Calculated properties

crystal	system	method	remark	result
O-doped Si (Fd-3m, 3.9×10²⁰ cm⁻³, 0.781 at.% substitutional O)	neutral dopants in a periodic supercell, undoped r2SCAN lattice parameters, C_2v site symmetry, without SOC	r2SCAN meta-GGA	not checked against measurements	valence band edge shift due to doping (lowest split component) -0.067 eV; spectral weight carried by the lowest component of the split valence band maximum 58 %; dopant-induced energy shift of the second-lowest-lying state split from the valence-band edge 0.013 eV; spectral weight w of the second-lowest-lying state split from the VB edge 32 %
4H-SiC (P63mc) with Pb on 2.78% of the Si sites (1.3×10²¹ cm⁻³)	periodic array of neutral dopants, site beside 4 C (hexagonal), at the undoped r2SCAN lattice, site symmetry 3m, no spin-orbit coupling	LAK on r2SCAN geometries	not checked against measurements; another form is close in energy, and other methods may prefer it	valence band edge shift due to doping (lowest split component) -0.365 eV; spectral weight carried by the lowest component of the split valence band maximum 23 %; dopant-induced energy shift of the second-lowest-lying state split from the valence-band edge 0.114 eV; spectral weight w of the second-lowest-lying state split from the VB edge 74 %
2H-MoSe2 (P63/mmc) with 6.25% of the Se atoms replaced by O (2.0×10²¹ cm⁻³)	bulk layered host at its undoped r2SCAN+rVV10 lattice constants, regularly spaced neutral dopants, without spin-orbit effects	TASK on r2SCAN+rVV10 geometries	not checked against measurements	valence band edge shift due to doping (lowest split component) -0.585 eV; spectral weight carried by the lowest component of the split valence band maximum 12 %; dopant-induced energy shift of the second-lowest-lying state split from the valence-band edge 0.175 eV; spectral weight w of the second-lowest-lying state split from the VB edge 81 %
heavily vanadium-doped silicon (Fd-3m, 3.12% of sites substituted, 1.5×10²¹ cm⁻³)	periodically doped with neutral impurities, r2SCAN cell parameters from before doping, excluding SOC	r2SCAN meta-GGA	not checked against measurements; its carriers are neither clearly free nor bound; the valence band edge is ill-defined	minority-spin VB edge shift (doped − undoped), lowest split level -0.689 eV; spectral weight of the lowest VBM-derived level (minority spin) 15 %; shift due to doping of the second-lowest minority-spin level arising from the splitting of the valence band maximum (VBM) 0.069 eV; spectral weight of the second-lowest VBM-derived level (minority spin) 73 %
Pb-doped 3C-SiC (F-43m) with 6.25% of the Si sites substituted (3.0×10²¹ cm⁻³)	periodically doped with neutral impurities, r2SCAN cell parameters from before doping, excluding SOC	HSE06 on r2SCAN geometries	not checked against measurements	valence band edge shift due to doping (lowest split component) -0.844 eV; spectral weight carried by the lowest component of the split valence band maximum 11 %; dopant-induced energy shift of the second-lowest-lying state split from the valence-band edge 0.051 eV; spectral weight w of the second-lowest-lying state split from the VB edge 81 %
MgZnO2:Zr (space group Pmc2₁) with Zr substituting 12.5% of Mg, [Zr_Mg] = 2.6×10²¹ cm⁻³	ordered alloy, periodic neutral dopants, undoped r2SCAN lattice, site symmetry m, no SOC	LAK on r2SCAN geometries	not checked against measurements; the host is distorted throughout the cell; another form is close in energy, and other methods may prefer it	valence band edge shift due to doping (lowest split component) -0.437 eV; spectral weight carried by the lowest component of the split valence band maximum 31 %; dopant-induced energy shift of the second-lowest-lying state split from the valence-band edge -0.023 eV; spectral weight w of the second-lowest-lying state split from the VB edge 43 %